DFT results

Ho5Pt3 in No. 193 was studied in r2SCAN, where its crystallographic density D_x equals 12.7 g cm⁻³.

HfNi2Sn2 in No. 129 was studied in r2SCAN, where its number of 5p electrons per tin atom in filled states equals 3.0 and its normalized first moment of the occupied Sn 5p projected density of states about E_F equals -3.75 eV.

Within r2SCAN, Ca2NiIr3Sb4 in No. 115 is found to have an abs. cross section per particle volume (small sphere in water, 400–700 nm) of 26 μm²/μm³ and an abs. cross section per particle volume (small sphere in water, 700–1350 nm) of 6.9 μm²/μm³.

Within r2SCAN+rVV10, Ra4SrBr10 in No. 87 is found to have a NN Sr–Br separation of 3.24 angstrom and a NN Ra–Br separation of 3.37 angstrom.

Zr5CoBi3 in No. 193 was studied in r2SCAN, where its N(E_F) including spin-orbit coupling equals 0.65 per eV per atom.

Within r2SCAN+U, BiMg30VO32 in No. 123 is found to have a volume per atom of 10 Å3/atom.

CaAg2GeSe4 in No. 23 was studied in r2SCAN+rVV10, where its slope of E_g versus pressure equals -91.9 meV/GPa, its calculated dE_g/d ln V equals 3.45 eV, its calculated hydrostatic deformation potential of the lowest direct gap (dE/d ln V) equals 3.31 eV and its bulk modulus under hydrostatic loading equals 37.5 GPa.

Within r2SCAN, Ti4CSb in C2/c is found to have a calculated VBM–CBM gap of 0.0 eV.

V2RhIr9 in No. 123 was studied in r2SCAN, where its average volume of vanadium atoms by Bader partitioning equals 8.4 Å³, its average volume of rhodium atoms by Bader partitioning equals 12.8 Å³ and its average volume of iridium atoms by Bader partitioning equals 15.3 Å³.

Within r2SCAN+rVV10, BaBiSb in P21/m (remark: metallic, and in good metals electrons carry most of the heat) is found to have a Pugh's ratio B/G of 1.76, a longitudinal acoustic velocity of 2.82 km/s, a transverse sound velocity of 1.60 km/s, a Debye velocity of 1.78 km/s, a Debye characteristic temperature of 160 K and a minimum phonon thermal conductivity of 0.31 W/mK.

Within r2SCAN, Y2Pt2Ga in No. 71 is found to have a single-crystal elastic constant C44 of 21.6 GPa, a single-crystal elastic constant C55 of 30.6 GPa and a single-crystal elastic constant C66 of 52.0 GPa.

ZrNiB4 in No. 65 was studied in r2SCAN, where its unscreened Drude plasma energy equals 3.51 eV, its lowest bare plasma energy over all polarisations equals 2.80 eV, its lowest-energy plasmon equals 21.84 eV, its opaque-surface solar absorptance α_sol equals 48 %, its visible light transmittance of a 10 nm film equals 29 % and its spectral extent of optical hyperbolicity equals 0.00 eV.

Within HSE06, Pb2NpO5 in No. 71 is found to have a calculated lowest direct bandgap of 3.12 eV.

C8H20BNaO4 in No. 18 was studied in r2SCAN+rVV10, where its average volume of sodium atoms by Bader partitioning equals 9.8 Å³, its average volume of hydrogen atoms by Bader partitioning equals 7.4 Å³, its average volume of boron atoms by Bader partitioning equals 1.1 Å³, its average volume of carbon atoms by Bader partitioning equals 8.7 Å³ and its average volume of oxygen atoms by Bader partitioning equals 14.6 Å³.

CaCu in No. 63 was studied in r2SCAN, where its CIELAB lightness L* equals 86, its color coordinate a* equals -6, its CIELAB b* (+ yellow, − blue) equals 11 and its C* (CIELAB color) equals 13.

Hf8MoPt2 in No. 12 was studied in r2SCAN, where its plasma frequency equals 2.33 eV, its RMS Fermi velocity equals 2.80 ×10⁵ m/s, its ρ_0λ product equals 27.5 ×10⁻¹⁶ Ω m², its minimum plasma energy ħω_p equals 1.76 eV, its maximum plasma frequency equals 3.07 eV and its electrical resistivity times electron mean free path (ρ·λ) for transport along the best axis equals 17.0 ×10⁻¹⁶ Ω m².